With r2SCAN with semicore states, we obtain for an In atom (bonded to 5 O at 2.08 to 2.28 Å) in a-InGaZnO4 model prepared by cooling at 3 K/ps (defect-free, quenched sample 8) (remark: such values missed their lab check, which had only other elements; a learned potential made the glass) a ¹¹⁵In NQCC (C_Q) of -149 MHz.